We ran DFT (r2SCAN) on Ge3Si (R3m) and found that its theoretical smallest direct gap is 0.677 eV.

When Co3Fe (C2/m) is calculated with DFT-PBE, the density of states within about 0.2 eV of the Fermi level is 0.919 states/eV per atom, the mean Fermi velocity is 3.105 10⁵ m/s, the spin polarisation near the Fermi level is -66.94 % and the largest spin moment on one atom is 2.633 μB.

When PbHfO2S (P4/mmm) is calculated with rev-vdW-DF2, the electron effective mass is 0.18 electron masses.

When Ti2HfN3 (P21/m) is calculated with r2SCAN+SOC, the theoretical band gap is 0.00 eV.

We ran DFT-PBEsol on SnSiO4 (Cmmm) (+3% (001) biaxial strain) and found that its static dielectric constant is 14.2.

We ran DFT (r2SCAN) on bcc wolfram and found that its bulk modulus is 312 GPa. When W (Im-3m) is measured, the bulk modulus is 310 GPa (bcc, 298 K).

When B2NP (Cm) is calculated with PBE+D3, the shear modulus (Hill average) is 109.8 GPa, the Young's modulus (Hill average) is 275.4 GPa, the Poisson's ratio (Hill average) is 0.254, the longitudinal speed of sound in a polycrystal is 10.86 km/s, the transverse speed of sound in a polycrystal is 6.239 km/s and the elastic Debye temperature is 964.1 K.

When NaCl-type strontium monosulfide is calculated with DFT-PBE, the mean electronic relative permittivity is 4.651, the long-wavelength refractive index (mean over directions) is 2.156 and the birefringence (extraordinary less ordinary index) is 0.000. Measurements on it find an electronic permittivity of 4.4 (rock-salt) and a refractive index of 2.107 (at 589 nm, 298 K).